DFT results

Crystal & System & Functional & Remark & Result \\
\hline
amorphous SiO2 between W(110) electrodes with 1.8 more O per nm² & W atom (bonded to 1 O at 2.05 Å and 10 W at 2.70 to 3.21 Å; bonded to the added O; 4.4 Å into the electrode from the electrode's other outer plane) at interstitial O (3.6 Å into the electrode from the electrode's outer plane) in a stack & r²SCAN & one small model of the interface; the stack has a lower, rebuilt form & Bader charge of W (ground state) 0.27 e \\
short-circuited TaC(111)/ZnO(0001)/TaC(111) capacitor with a wurtzite film and Ta-terminated electrodes & 8 cation planes thick, rock-salt TaC strained to fit the film, single domain, at the interface that the polarization points toward & r2SCAN+rVV10 & not checked against measurements; an interface reacted; the film reconstructed here & distance from the film's outermost cations to the electrode's first plane 3.18 Å; buckling of the electrode's first plane 0.00 Å; Bader charge of the nearer half of the electrode 11.65 e/nm²; mean Bader charge of the film's outermost O -1.34 e; greatest height of the film's O beyond its outermost cations 2.00 Å \\
Si(111), with one H on each top Si atom & etch step (*Si)GeH2(OH) + HF(g) + H2O(g) → *SiH + GeH2F(OH)(g) + H2O(g) (HF breaking the last Ge-Si back bond, with H2O as the proton's relay), 1.15 nm² cell & r2SCAN+rVV10 & its k-points omit Γ, so the gap may be too wide; the reference surface relaxed to a lower form; the saddle covers only part of the step & theoretical gap of the thin slab with its surface states (at the transition state) 1.41 eV \\
gas-phase oxidative addition WCp2 + HBr → WHCp2Br & - & transition-state theory with Eckart tunneling on PW6B95-D3(BJ)//ωB97X-D3(BJ) & the same calculation in ωB97M-V missed its lab check on rates; needs a change of spin, so may be far slower; may be far slower at low pressure; a path in another spin may be far faster; strong spin-orbit coupling is left out & log10 of the rate constant in cm³ molecule⁻¹ s⁻¹ (100 °C, singlet path, high-pressure limit) -14.9; log10 of the rate constant in cm³ molecule⁻¹ s⁻¹ (200 °C, singlet path, high-pressure limit) -14.6; log10 of the rate constant in cm³ molecule⁻¹ s⁻¹ (300 °C, singlet path, high-pressure limit) -14.4; log10 of the rate constant in cm³ molecule⁻¹ s⁻¹ (400 °C, singlet path, high-pressure limit) -14.2 \\